First-principles data

Calculations on Na4H3F [Pm-3m, #221] (uniaxially strained by +1% along [110], zero transverse strain) with PBEsol yield an average distance from each atom to its closest neighbor of 2.373 angstrom, a shortest bond length from H to its first coordination sphere of 2.373 angstrom and a longest center-to-vertex distance in the H coordination polyhedron of 2.385 angstrom.
Calculations on alpha-cristobalite SiO2 [P41212] (+2% biaxial strain in the (100) plane, other dimensions held) with PBEsol yield an average distance from each atom to its closest neighbor of 1.619 angstrom, a shortest bond length from O to its first coordination sphere of 1.618 angstrom and a longest center-to-vertex distance in the O coordination polyhedron of 1.620 angstrom.
Calculations on Li4WO4 [I4/m, #87] (uniaxially strained by -1.5% along [100], zero transverse strain) with PBEsol yield an average distance from each atom to its closest neighbor of 1.896 angstrom, a shortest bond length from Li to its first coordination sphere of 1.891 angstrom and a longest center-to-vertex distance in the Li coordination polyhedron of 2.044 angstrom.
With r2SCAN, we obtain for Pt2Ge [P63/mmc] (on the lattice of Ni2Ge) an average distance from each atom to its closest neighbor of 2.371 angstrom and a d_avg (Pt site to first-shell neighbours) of 2.565 angstrom.